DFT results

BaCa2F7 (C2/m) was studied in r2SCAN meta-GGA, where its stiffness coefficient c11 equals 112 GPa, its stiffness coefficient c12 equals 50.6 GPa, its stiffness coefficient c13 equals 29.6 GPa, its stiffness coefficient c22 equals 116 GPa, its stiffness coefficient c23 equals 48.1 GPa and its stiffness coefficient c33 equals 111 GPa.
Within r2SCAN meta-GGA, CsBrF6 (R-3) is found to have a stiffness coefficient c11 of 28.0 GPa, a stiffness coefficient c12 of 8.6 GPa, a stiffness coefficient c13 of 4.7 GPa, a stiffness coefficient c33 of 33.5 GPa, a stiffness coefficient c44 of 2.4 GPa and a stiffness coefficient c14 of 0.2 GPa.